Crystal; Symmetry; System; Functional; Remark; Gallium-69 contact hyperfine constant [MHz]; Dipolar hyperfine coupling T(⁶⁹Ga) (A∥ = A_iso + 2T) [MHz]
wurtzite GaN; P63mc; K on Ga's site, charge +1, spin 3/2, about Cs symmetry, nucleus: Ga with 4 N at 1.92 to 1.94 Å, 1.94 Å from the atom with the most spin, mean of 4 alike; HSE06; "a state with opposed spins is lower; the ground state is unsure; the isotropic part lacks core polarization"; -31.9; 0.39